Simulation summary

SevenNet-l3i5+D3(BJ) (machine-learned potential) run on Pb2ZrTiO6 (lead zirconate titanate 50/50) (No. 25), -1.6% equibiaxial strain in (001) finished: strain energy = 3.526 meV atom⁻¹, average in-plane stress (tensile positive) = -2.351 GPa
DFT-PBE run on As3GaN4 (No. 156) (remark: doubtful: it includes the strain energy of another functional's geometry) finished: formation energy per atom = 0.6 eV/atom
DFT-r2SCAN run on NiPt2CoSi4 (No. 6), 6 GPa finished: V/N = 13 Å³ per atom
DFT (LDA) run on AlAuNI (No. 160) (remark: doubtful: it relaxed to a cell whose proportions differ from the given one's by over 8%) finished: V/N = 19 Å³ per atom
DFT (LDA) run on TaMnSe2Te2 (No. 187) (remark: not the ground state) finished: total magnetic moment per atom = 0.4 Bohr magnetons per atom
Stillinger-Weber (force field) run on Cd2SeTe (No. 115), +1% equibiaxial strain in (001) finished: strain energy = 1.393 meV atom⁻¹, average in-plane stress (tensile positive) = 0.720 GPa
DFT-PBEsol run on orthorhombic potassium metaniobate, -1.5% equibiaxial strain in (100) finished: unit cell dimension a = 3.991 Å, unit-cell edge length b = 5.594 Å, lattice constant c = 5.611 Å, calculated density = 4.773 g/cm³, mean nearest-neighbor separation = 2.090 Å, minimum first-shell distance around O = 1.904 Å; vs experiment: KNbO3 (perovskite, Amm2): a = 4.007 Å (on the paper's own axes); unstrained KNbO3 (rhombic, Amm2): density = 4.64 g/cm³
r2SCANh run on NiAs2 (nickel diarsenide) (No. 15), +3% uniaxial deformation along [001] (remark: doubtful: the step to a band edge, which was taken from another method's bands, may not hold here) finished: theoretical bandgap energy = 0.9 eV; vs experiment: unstrained NiAs2 (β, rammelsbergite, marcasite type, Pnnm): band gap = 0.05 eV (ceramic, thermal gap, approximate, from data at 400-500 K, resistivity vs temperature)